GGA-PBEsol run on HfPdCuGa (F-43m) finished: computed band gap = 0.00 eV
r2SCAN+SOC run on CaIrIn4 (Pmma), (001) surface, 7.4 Å film finished: density of states within about 0.2 eV of the Fermi level = 0.803 states/eV per atom
r²SCAN run on Pd3IrGe2Si2 (Pm), Bi at the Ge position (site 1 of 2), 1 in 8 finished: lattice constant a = 5.658 Å, lattice constant b = 3.556 Å, lattice constant c = 6.248 Å, mean distance from the doped site to its 8 nearest neighbours = 2.776 Å, change in volume per atom = 2.773 %
HSE run on BiCa2F (100) (P2_1/c), 8.8 Å film finished: electron affinity = 2.11 eV
r²SCAN run on cadmium silicon phosphide (I-42d) finished: lattice constant a = 5.693 Å, lattice constant c = 10.48 Å [experimental value: a = 5.679, c = 10.431 Å (chalcopyrite, 298 K)]
r²SCAN run on VTi2ZrS8 (P-1), neutral Ti self-interstitial, 36-atom cell finished: density of states within about 0.4 eV of the Fermi level = 0.263 states/eV per atom, spin polarisation near the Fermi level = 67.57 %, net spin moment of the cell = 6.99 μB, largest spin moment on one atom = 1.832 μB
r²SCAN run on IrSiTe (010) (P2_1/c), 12.5 Å film finished: surface energy = 1.44 J/m2
rev-vdW-DF2 run on SnHf2GeO8 (P2/m), neutral antisite Ge on the Hf sublattice, 24-atom cell, from the pure elements (remark: doubtful: it includes the strain energy of another functional's geometry) finished: formation energy = 6.11 eV
r2SCAN+D3(BJ)-ATM run on La2SeF2Cl2 (R-3m), neutral Se self-interstitial, 28-atom cell finished: computed widest gap near the Fermi level = 1.970 eV, computed gap between filled and empty levels = 1.970 eV
GGA-PBEsol run on Ru2YGe2 (100) (I4/mmm), 4.2 Å film finished: density of states within about 0.2 eV of the Fermi level = 1.052 states/eV per atom
r²SCAN run on Al2Cu2NiRhHf2 (P-4m2) finished: lattice constant a = 4.357 Å, lattice constant c = 6.180 Å
PET-MAD-S 1.6 (machine-learned potential) run on B4P2AsSb (Cm) finished: volume = 13.6 Å³/atom
GGA-PBEsol run on Ni3CN (Cmcm) finished: volume = 8.5 Å³/atom
r2SCAN+SOC run on PtSc6Te2 (10-10) (P-62m), 20.1 Å film (remark: doubtful: it includes the strain energy of another functional's geometry) finished: surface energy = 0.84 J/m2
GGA-PBEsol run on AuPtTi (110) (I4mm), 4.7 Å film finished: surface energy = 1.60 J/m2
GGA-PBEsol run on AlNi8Zr3 (Cm), neutral Zr vacancy (next to 3 Al, 12 Ni and 1 Zr), 36-atom cell, from the pure elements finished: formation energy = 2.06 eV